DFT-r2SCAN gives an O vacancy in the near-interface region of crystalline monoclinic HfO<sub>2</sub>(001) on amorphous SiO<sub>2</sub> (in monoclinic HfO<sub>2</sub>, 0.8 Å from interface 2, at a 2-Hf coordinated site) (remark: one site in one model; shallow levels aren't counted) a stable charge with the Fermi level at the VBM of monoclinic HfO2 of 2 e and a stable charge with the Fermi level at the CBM of monoclinic HfO2 of -1 e.